First-principles data

r2SCAN run on Sc substituting for Ni at the NiSi(100)/Si(111) interface, at a coverage of 1.3 × 10¹⁴ atoms cm⁻² (remark: another sort of site lies lower; an idealized interface; this method failed its lab check) finished: change in electron barrier height upon doping = 0.08 eV